Calculated properties

| crystal | space group | functional | remark | result |
|---|---|---|---|---|
| KGaSn | No. 194 | BEEF-vdW | - | C<sub>12</sub> 19.34 GPa; C<sub>13</sub> 4.46 GPa; C<sub>33</sub> 27.18 GPa; C<sub>44</sub> 7.90 GPa; Poisson's ratio (Voigt–Reuss–Hill average) 0.225; v<sub>L</sub> (polycrystal) 3.357 km s⁻¹ |
| Mn<sub>2</sub>CoGa | No. 99 | PBEsol | doubtful | C<sub>12</sub> 151.9 GPa; C<sub>13</sub> 143.8 GPa; C<sub>33</sub> 282.9 GPa; C<sub>44</sub> 137.7 GPa; highest spin moment of any atom 2.288 μ_B; Poisson's ratio (Voigt–Reuss–Hill average) 0.273 |
| Mn<sub>2</sub>FeIn | No. 123 | PBEsol | - | C<sub>12</sub> 49.59 GPa; C<sub>13</sub> 106.0 GPa; C<sub>33</sub> 138.3 GPa; C<sub>44</sub> 133.0 GPa; highest spin moment of any atom 2.594 μ_B; Poisson's ratio (Voigt–Reuss–Hill average) 0.269 |